At the r²SCAN+rVV10 level, RbKMg2Sb2 (space group P4mm) shows an energy separation between the two highest valence bands of 0.00 eV. According to r²SCAN+rVV10, LiGaZrCl6 (space group P-31c) has an energy separation between the two highest valence bands of 0.51 eV. At the r²SCAN+rVV10 level, ordered BaSe0.8S0.2 (space group Immm) shows an energy separation between the two highest valence bands of 0.00 eV. At the r2SCAN level, LiSrGaP2 (space group C2/m) shows an energy separation between the two highest valence bands of 0.01 eV. At the r²SCAN+rVV10 level, C8H16Br2S2Se (space group C2/c) shows an energy separation between the two highest valence bands of 0.00 eV. At the r²SCAN+rVV10 level, Fr2PdSe2 (space group Immm) shows an energy separation between the two highest valence bands of 0.41 eV. At the r²SCAN+rVV10 level, MoTeSe (space group R3m) shows an energy separation between the two highest valence bands of 1.25 eV. According to r2SCAN, Ag2Mg3Cl8 (space group C2/m) has an energy separation between the two highest valence bands of 0.31 eV. At the r2SCAN level, PbMgCdO4 (space group Imma) shows an energy separation between the two highest valence bands of 0.00 eV. According to r2SCAN, KLiMgS2 (space group C2/m) has an energy separation between the two highest valence bands of 0.00 eV. According to r2SCAN, YAlO2S (space group P4mm) has an energy separation between the two highest valence bands of 0.00 eV. At the r²SCAN+rVV10 level, C9H15NO3 (space group P21) shows an energy separation between the two highest valence bands of 0.00 eV. According to r2SCAN, monazite-type NdAsO4 has an energy separation between the two highest valence bands of 0.00 eV. According to r2SCAN, Sc2NiPtSb2 (space group Pm) has an energy separation between the two highest valence bands of 0.00 eV. At the r²SCAN+rVV10 level, ZnMn2O8 (space group P-3) shows an energy separation between the two highest valence bands of 0.00 eV. According to r²SCAN+rVV10, FrNa5As2 (space group Immm) has an energy separation between the two highest valence bands of 0.00 eV. At the r²SCAN+rVV10 level, K7O2I2Br (space group I4/mmm) shows an energy separation between the two highest valence bands of 0.00 eV. According to r2SCAN, Ag6Se2S (space group C2/c) has an energy separation between the two highest valence bands of 0.44 eV. At the r²SCAN+rVV10 level, BaGa2Se2S2 (space group Cccm) shows an energy separation between the two highest valence bands of 0.00 eV. At the r2SCAN level, BaAl2P2 (space group P2_1/m) shows an energy separation between the two highest valence bands of 0.04 eV. According to r²SCAN+rVV10, NaTlCl3 (space group R3) has an energy separation between the two highest valence bands of 0.82 eV. At the r2SCAN level, RaAg2O4 (space group I41/a) shows an energy separation between the two highest valence bands of 0.00 eV. According to r2SCAN, BaHfN2 (space group I-42d) has an energy separation between the two highest valence bands of 0.00 eV. According to r²SCAN+rVV10, Ag14Sn2Te9 (space group P-1) has an energy separation between the two highest valence bands of 0.03 eV. At the r2SCAN level, LiErW2O8 (space group P2/c) shows an energy separation between the two highest valence bands of 0.00 eV. At the r2SCAN level, Sc2W3O12 (space group Pbcn) shows an energy separation between the two highest valence bands of 0.00 eV. At the r2SCAN level, La4O4S3 (space group Amm2) shows an energy separation between the two highest valence bands of 0.16 eV. At the r²SCAN+rVV10 level, RbErSeS (space group R3m) shows an energy separation between the two highest valence bands of 0.00 eV. At the r2SCAN level, TaNbO4 (space group C2/m) shows an energy separation between the two highest valence bands of 0.93 eV. At the r²SCAN+rVV10 level, C14H18O7 (space group P2_1) shows an energy separation between the two highest valence bands of 0.00 eV. According to r²SCAN+rVV10, Cs2PdICl3 (space group Amm2) has an energy separation between the two highest valence bands of 0.28 eV. According to r²SCAN+rVV10, C20H22O4 (space group C2) has an energy separation between the two highest valence bands of 0.15 eV.